First-principles data

| compound | symmetry | case | functional | result | observed |
|---|---|---|---|---|---|
| Ga₂PbSe₂Te₂ | Cccm, No. 66 | - | HISS | calculated minimum direct band gap 2.267 eV; hole effective mass (harmonic mean over directions) 0.465 m0 | - |
| Cd3ZnSe2Te2 | R3m | - | Stillinger-Weber (force field) | bulk modulus B0 49 GPa | - |
| Cr2GaN | R3m | no spin | DFT-PBEsol | calculated bandgap 0.0 eV | - |
| CoIrLaO₆ | P312, No. 149 | - | GAM | atomic volume 13 Å3/atom | - |
| WPd8 | I4/mmm | on the lattice of WRu8 | WC | DOS within ~0.2 eV of EF 0.718 states/eV per atom | - |
| W₄BC | P2/c, No. 13 | (100) biaxial strain, ε = +1.5% | DFT-r2SCAN | DOS within ~0.4 eV of EF 0.421 states/eV per atom; strain energy 8.859 meV atom⁻¹; half-trace of the in-plane stress tensor (compression negative) 7.438 GPa | - |
| As₂SSe₂ | C2/m, No. 12 | at 2 GPa | MN12-SX | reflectivity at 589 nm 48.26 %; index of refraction at 589 nm 5.237; index of refraction at 193 nm 1.154; absorption index k at 193 nm 2.269 | As2SSe2 (amorphous) at ambient pressure: refractive index 2.7 (at 1550 nm) |
| LiNaAl2Se4 | Fmm2 | - | DFT-HSE06 | calculated bandgap 2.9 eV | - |
| Pt₂SnHfS₈ | C2/m, No. 12 | - | DFT-PBEsol | atomic volume 21 Å3/atom | - |
| ordered Zn₀.₅Hg₀.₅S | P2₁/m, No. 11 | - | DFT-HSE06 | calculated bandgap 1.7 eV | - |
| C₇H₅P | Pc, No. 7 | lattice fixed to that of C₇H₅As | r²SCAN+D3(BJ) | G_Hill 3.12 GPa; Hill Young's modulus EH 7.89 GPa; Hill-averaged Poisson ratio 0.264 | - |
| Ga₂CuHf | Cmcm, No. 63 | - | DFT-PBEsol | atomic volume 15 Å3/atom | - |